Calculated properties

the (20-23)[1-210] symmetric tilt grain boundary in hcp Ti by DFT-r2SCAN => shortest Ti-Ti distance 2.51 Å